First-principles data

Task: estimate the DFT-r2SCAN result for a F interstitial in cubic InAl3P4 (P-43m, cubic) (ordered phase of the alloy).
Answer: Bader charge on F for defect charge state q = +1 -0.90 e and Bader charge on F for defect charge state q = -1 -0.98 e